First-principles data

RPBE gives an N guest atom in an interstitial hole of the asymmetric 70° (10 -6 -4 1)/(8 -6 -2 -9) grain boundary of A3 (hcp) Ru (rank 1 among 130 sites, lowest MLIP energy first, solute density 0.99 nm⁻²) (remark: not checked against measurements) a segregation energy E_seg, referenced to the lowest-energy site in bulk Ru (negative means segregation is favorable) of -2.08 eV.